formula & space group & system & method & remark & result & expt. \\
\hline
Zr₂NbPt₉ & #123 & Cu_Pt (site 2 of 4), 1 in 18 & optPBE-vdW & doubtful: it includes the strain energy of another functional's geometry & substitution energy 1.4 eV & - \\
CuGeAsS(11-20) & #160 & 7.6 Å film & DFT (r2SCAN) & - & surface formation energy 0.6 J m⁻² & - \\
CaAuInGa(110) & #36 & 8.3 Å film & PET-OMat-S (machine-learned potential) & - & surface formation energy 0.7 J m⁻² & - \\
Zr₂Sn₃S₃Se₇ & #1 & neutral Va_Se (site 4 of 7), 30-atom cell & HSE06+D3(BJ) & - & calculated largest energy gap near the Fermi level 0.893 eV; calculated ε(lowest unoccupied) − ε(highest occupied) 0.893 eV & - \\
Fe₆Co & #139 & - & DFT (PBEsol) & - & density of states N(E) averaged over approximately E_F ± 0.2 eV 0.809 states/eV per atom; spin polarization near E_F 33.61 %; arithmetic mean of the Voigt and Reuss shear moduli 100.2 GPa; Young's modulus (Voigt–Reuss–Hill average) 260.4 GPa; elastic stiffness coefficient c11 314.8 GPa; elastic stiffness coefficient c12 164.9 GPa & - \\
HfZrTaWSi2 & Pmn21 & - & DFT (r2SCAN) & - & formation enthalpy -0.8 eV atom⁻¹ & - \\
Co₃NiAs₃S₅ & #146 & - & hybrid DFT (HSE06) & - & density of states N(E) averaged over approximately E_F ± 0.4 eV 0.436 states/eV per atom & - \\
In2SeS & - & sheet & PBE0@PBE & - & ionization potential 6.9 eV & - \\
La6In2N & Fm-3m & (111) surface, 5.8 Å film & DFT (r2SCAN) & - & density of states N(E) averaged over approximately E_F ± 0.2 eV 1.326 states/eV per atom & - \\
Fe₁₂CoGe₃ & #221 & Si_Ge, 1 in 6 & DFT (LDA) & - & density of states N(E) averaged over approximately E_F ± 0.4 eV 1.174 states/eV per atom; spin polarization near E_F 1.80 %; total magnetization of the cell 43.82 Bohr magnetons; largest atomic spin magnetic moment 2.408 Bohr magnetons & - \\
hexagonal Tb₂O₃(0001) & - & 17.3 Å film & DFT (r2SCAN) & doubtful: the cell isn't fully relaxed & vacuum work function 3.5 eV & Tb2O3 (Ia-3): work function = 2.1 eV (apparent (Richardson) work function, thermionic emission) \\
TiPtIn & #189 & - & MACE-MPA-0 (machine-learned potential) & - & incompressibility 142 GPa & - \\
AlN & - & Pt_Al, 1 in 36 & DFT (r2SCAN) & - & calculated largest energy gap near the Fermi level 2.077 eV; calculated ε(lowest unoccupied) − ε(highest occupied) 0.943 eV & undoped AlN (wurtzite, P63mc): band gap = 6.2 eV (300 K, direct) \\
Ta₄CoP & #97 & - & HISS & - & density of states N(E) averaged over approximately E_F ± 0.4 eV 0.288 states/eV per atom & - \\
V5MnRu4 & P4/mmm & (101) surface, 11.5 Å film & HSE12s & doubtful: it includes the strain energy of another functional's geometry & surface formation energy 3.0 J m⁻² & - \\
MgLa₂Rh₃Ge₄ & #115 & K_La, 1 in 8 & optB88-vdW & doubtful: it includes the strain energy of another functional's geometry & substitution energy 2.5 eV & - \\
SrZnO2 & Pnma & (100) surface, 8.7 Å film & DFT (PBEsol) & doubtful: the cells may differ in a second way, such as a distortion that only some of them made, so their differences needn't come from the stated change & EA 3.9 eV & - \\
NbVInC & #164 & Ga_In, 25% Ga & r2SCAN+SOC & - & density of states N(E) averaged over approximately E_F ± 0.4 eV 0.539 states/eV per atom & - \\
Nb₂TiVS₅O₃ & #8 & - & DFT (PBEsol) & - & incompressibility 101 GPa & - \\
ordered Sn₀.₅Ge₀.₅Si₂N₄ & #82 & neutral Si_N (next to 2 Si), 28-atom cell, from the pure elements & DFT (LDA) & doubtful: it includes the strain energy of another functional's geometry & formation enthalpy 6.7 eV & - \\
CuAg₃TiTe₄ & #23 & - & SCAN & doubtful: it includes the strain energy of another functional's geometry & formation enthalpy -0.3 eV atom⁻¹ & - \\
Ba2ZnO3 & C2/c & Pd substituting for Zn, 1 in 4 & RS-DDH+SOC & - & calculated largest energy gap near the Fermi level 3.462 eV; calculated ε(lowest unoccupied) − ε(highest occupied) 3.462 eV & - \\
BaSrTlInI₆ & #146 & - & MS2 & doubtful: it includes the strain energy of another functional's geometry & ΔE_mix vs. R3 BaSrTl₂I₆ and R3 BaSrIn₂I₆ 0.166 meV atom⁻¹ & - \\
PbSn2Te3 & Immm & neutral Pb-on-Sn antisite, 30-atom cell, from the pure elements & PET-OMat-S (machine-learned potential) & - & formation enthalpy -0.2 eV & - \\